Simulation summary

Task: estimate the GGA-PBEsol result for the KTlBr₂ (112̄0) surface (#164) (6.8-Å-thick slab).
Answer: ionization potential 5.41 eV

Q: What does r²SCAN+SOC give for the alpha-quartz GeO₂ (0001) surface (13.3-Å-thick slab)?
A: The ionization potential is 8.75 eV.

Q: What does LDA give for the Ga₃AlAs₄ (010) surface (#8) (7.9-Å-thick slab)?
A: The ionization potential is 5.48 eV.

Task: estimate the r²SCAN result for the (11-20) surface of ZrSiC2 (R3m) (8.2 Å film).
Answer: ionization potential 3.70 eV

In experiments on the (110) surface of InP (F-43m), the ionisation energy is 5.68 eV (single crystal, (110) face, photoelectric threshold).
Q: What does r²SCAN give for the zinc blende InP (110) surface (#216) (4.2-Å-thick slab)?
A: The ionization potential is 5.61 eV.

Q: What does r²SCAN give for a slab model of the (111) surface of CaF₂ (≈13 Å thick, F → Cl substitution at the outermost F sites)?
A: The ionization potential is 8.98 eV.

Task: estimate the BLYP result for the theta-Al₂O₃ (100) surface (#12) (17.4-Å-thick slab).
Answer: ionization potential 6.66 eV

Task: estimate the r²SCAN result for the NaLaOSe (112̄0) surface (#160) (4.0-Å-thick slab).
Answer: ionization potential 5.03 eV

In experiments on AlN (P63mc), the ionisation energy is 9.5 eV (air-exposed epitaxial film, unchanged after sputter and anneal, synchrotron ARUPS).
Task: estimate the HSE06@PBE result for the (110) surface of AlN (F-43m) (6.2 Å film).
Answer: ionization potential 6.70 eV

Q: What does HSE06@PBE give for the (110) surface of CsTlClI (P4mm) (10.5 Å film)?
A: The ionization potential is 5.52 eV.

Q: What does GGA-PBE give for the (100) surface of Ge4Si (C2/m) (5.7 Å film, hydrogen-capped) (remark: doubtful: the cell's symmetry or starting geometry may have kept it from a lower structure)?
A: The ionization potential is 4.89 eV.

Q: What does GGA-PBEsol give for the ilmenite CdSnO₃ (0001) surface (#148) (20.0-Å-thick slab)?
A: The ionization potential is 6.41 eV.